## tetragonal Ca2InMgO (P4/mmm)
LDA results
remark: doubtful: the cell and its end members may not have kept one structure
mixing energy relative to Ca3InO and Mg3InO in the Pm-3m structure: -27.52 meV per atom

## CdZn2S3 (R3m)
r2SCAN+D4 results
average volume per atom: 21 Å³ per atom